{"compound": "BaCu9Si4", "space_group": "I4/mcm, tetragonal", "method": "r2SCAN meta-GGA", "remark": "without LO-TO splitting", "highest zone-center phonon frequency [cm⁻¹]": 342}
{"compound": "UB4O8", "space_group": "C2/c", "method": "r²SCAN+U", "rms displacement along one axis at 0 K (U) [Å]": 0.026, "rms displacement along one axis at 0 K (B) [Å]": 0.048, "rms displacement along one axis at 0 K (O) [Å]": 0.049}